We ran PBEsol on TaRu3 [Pm-3m] and found that its C44 is 189.2 GPa, its Voigt-Reuss-Hill Poisson ratio ν_VRH is 0.298, its longitudinal wave velocity of the polycrystalline aggregate is 5.956 km s⁻¹, its transverse elastic wave velocity in the polycrystal is 3.193 km s⁻¹ and its θD from the mean sound velocity is 437.2 K.